Simulation summary

crystal	symmetry	system	functional	remark	result
monoclinic HfO2	-	As_O, charge +2, spin 1/2, on the O site with 3 Hf at a mean 2.08 Å, about C1 symmetry, nucleus: As with 1 O at 1.91 Å and 3 Hf at 2.56 to 2.83 Å, part of the defect and with the most spin	DD-PBE0 on HSE06 geometries	this charge is never the stable one	quadrupole coupling eQVzz/h of ⁷⁵As -374 MHz; net spin on the atom (in its Voronoi cell) 0.513 electrons
Mo at the Σ5 (310)[001] symmetric tilt grain boundary in fcc Cu	-	one solute atom per 0.81 nm²	DFT (r2SCAN)	only its sign was checked against measurements	Rice-Wang change in the work of separation per solute atom (negative if embrittling) (solute at its most stable site on either fracture surface) 0.43 eV; change in the work of separation per area (solute at its most stable site on either fracture surface) 0.09 J/m²
clean Si(001)-(2×1)	-	reaction SbH3(g) → SbH2* + H* (dissociative adsorption) at neighbouring atoms of two dimers in one row (bare Si and bare Si), 2.36 nm² slab cell	transition-state theory on rev-vdW-DF2//r2SCAN+rVV10	r2SCAN+rVV10 missed its lab check on barriers; a state with two lone dangling bonds may have a lower, spin-polarized form	log10 of the rate of crossing the barrier in s⁻¹ (from the gas at 1 Torr, per free site, 800 °C) 4.3; log10 of the rate of crossing the barrier in s⁻¹ (from the gas at 1 Torr, per free site, 1000 °C) 4.0
Ta	Im-3m	freestanding 0.7 nm thick membrane with (110) surface orientation, made, thickness 3 ML, temperature 300 K, current direction [001]	RPBE on rescaled r2SCAN geometries	not checked against measurements	ballistic conductance per width 16.6 G₀/nm; ballistic conductance per cross-sectional area 1.81 ×10¹⁵ S/m²; ratio to the bulk's ballistic conductance per area 1.04; ratio to the bulk's conductivity (at the same constant relaxation time) 0.990